Formula & System & Theory & Remark & Result \\
\hline
amorphous Al$_{2}$O$_{3}$ with 7.2 OH/nm² & reaction C3H9OSi* + H2O → C3H10OSi + OH* at a full inhibitor layer of (dimethylamino)trimethylsilane (bound by SiMe3(NMe2) + H* → SiC3H9* + C2H7N; 2.7 per nm²), in-plane cell area 1.11 nm² & r²SCAN+rVV10 & one patch of a glass that a learned potential made; other bonds change too; the slab has a lower form & Bader net atomic charge of the reacting Al at the saddle point 2.60 e; Bader net atomic charge of the reacting H at the saddle point 0.64 e \\
α-cristobalite SiO2(101) with 4.9 single silanols per nm² & reaction O-AlEt2* → O-Al(CH2CH2)* + C2H6 (hydrogen transfer between ligands; following O-H* + AlEt3 → O-AlEt2* + C2H6; the grafted Al is bonded to one O and one OH of the surface), 1.63 nm² cell & RPBE//r²SCAN+rVV10 & not checked against measurements & reaction energy including product desorption 1.27 eV; reaction energy ΔE before by-product desorption, products adsorbed 1.41 eV; desorption energy of the gaseous product -0.14 eV \\
amorphous InGaZnO$_{4}$ (a-InGaZnO$_{4}$) & In atom (bonded to 5 O; to 6 O without the defect; 2.37 Å from the defect) at an O vacancy holding one H (charge -1; as H on metal; the missing O was bonded to 2 Ga and 1 Zn; nearest metals In at 2.0 Å, In at 2.1 Å, In at 2.4 Å, Ga at 2.8 Å and Ga at 3.5 Å) & r²SCAN & not checked against measurements; a learned potential made the glass; it may ionize in a larger cell; metals trap two of the electrons, and in HSE06 such forms are almost never as stable as charge +1; without the cell's charged background, about 0.2 eV higher per unit of positive charge; with the core hole its sign may differ & initial-state indium 1s core-electron binding energy minus its mean value in the film without defects 0.26 eV; initial-state ΔBE(In 1s) vs. the same atom without the defect 0.17 eV \\
H-terminated Si(001)-(2×1) under +1.5% in-plane strain & reaction SiH2(g) + H* → SiH3* (insertion in a surface bond) at a surface Si atom, in-plane supercell area 2.44 nm² & HSE06-D3(BJ)//r²SCAN+rVV10 & not checked against measurements; a structure isn't fully relaxed & reaction energy relative to the separated reactants -3.04 eV \\
pristine m-HfO$_{2}$(-111) surface & band of the rock of CH3 bonded to Si (the highest in wavenumber of 3 such; 3 modes per cell) at the reacting site after the step SiMe3(NMe2) → SiMe3* + NMe2*, 1.3 nm² per periodic cell & r²SCAN+rVV10 & such values missed their lab check in r2SCAN+rVV10; the product may have lower forms & harmonic wavenumber of the lowest mode in the band 826 1/cm; highest harmonic frequency in the band 850 1/cm; ω$_{harm}$ for an E-field along the surface normal 837 1/cm; harmonic wavenumber for an electric field parallel to the surface 845 1/cm \\
B_Al defect 2.7 Å beneath the Al-terminated (110) surface of γ-TiAl & indices given with respect to the four-atom unit cell & rev-vdW-DF2 & - & h_B above the clean-surface top atomic plane -2.72 Å; displacement Δr of B from its nominal lattice site 0.04 Å; minimum B–Al interatomic distance 2.58 Å; minimum B–Ti interatomic distance 2.67 Å; net Bader charge of B -1.45 e; maximum host-atom displacement 0.16 Å \\
reaction CH3C(CH2)C(CH2)(CH3)O* → dmbd* + O* on Ru(0001) & dmbd: 2,3-dimethylbutadiene & r²SCAN+rVV10//rev-vdW-DF2 & the same calculation in rev-vdW-DF2 missed its lab check & E$_{a}$ from the adsorbed reactant 0.41 eV \\